Calculated properties

Mn2Fe3PdNi4 (P4mm); LDA; magnetic moment: 1.81 Bohr magnetons per atom
B2 NiMn (Pm-3m); rSCAN; magnetic moment: 2.33 Bohr magnetons per atom
CrMnS2 (Imm2); PBE; magnetic moment: 1.82 Bohr magnetons per atom
FeCoB2 (P21/m); SCAN; magnetic moment: 0.28 Bohr magnetons per atom
Co4Fe5Pd (P4/m), uniaxial strain ∥ [110]: -1.6%; PBEsol; magnetic moment: 2.06 Bohr magnetons per atom
FeGeSn (Ima2), FM spin arrangement; LDA (VWN); magnetic moment: 0.39 Bohr magnetons per atom
CoCu2Ni (P3m1); r2SCAN; magnetic moment: 0.62 Bohr magnetons per atom
CoFeMn2 (P4/mmm), uniaxial strain ∥ [001]: -2%; PBEsol; magnetic moment: 1.74 Bohr magnetons per atom
Sb2RuCoO6 (P4mm); r2SCAN; magnetic moment: 0.36 Bohr magnetons per atom
CrN6NbSi4 (P-3m1); LDA; magnetic moment: 0.27 Bohr magnetons per atom
O1-cobalt(IV) oxide (P-3m1); r2SCAN; magnetic moment: 0.33 Bohr magnetons per atom
CoFe2Pt (Cmmm), at the lattice parameters of Fe2CoNi; PBE; magnetic moment: 1.71 Bohr magnetons per atom
chromium oxide bromide, 2D form; HSEsol; magnetic moment: 1.00 Bohr magnetons per atom
CrLi2NiO4 (Imma); r2SCAN; magnetic moment: 0.50 Bohr magnetons per atom
B2Fe2Zn (Cmmm); r2SCAN; magnetic moment: 0.58 Bohr magnetons per atom
FeO6Pb2Ta (C2/m); PBEsol; magnetic moment: 0.50 Bohr magnetons per atom